First-principles data

## PtAuPdCu3 (space group I4/mmm)
LDA results
remark: doubtful: it includes the strain energy of another functional's geometry
energy of mixing ΔE_mix (reference states: Pt2PdCu3 and Au2PdCu3, both in space group P4/mmm): -5.527 meV atom⁻¹